First-principles data

compound & space group & theory & ΔE(VB1–VB2) [eV] \\
\hline
Zn2VO3(PO4) & Cm & r²SCAN & 0.40 \\
KInS$_{2}$O$_{8}$ & C2/m, no. 12 & r²SCAN & 0.09 \\
GaPdTiLi & F$\bar{4}$3m, no. 216 & r²SCAN & 0.18 \\
Cs2CdI2Cl2 & I4/mmm & r2SCAN+rVV10 & 0.00 \\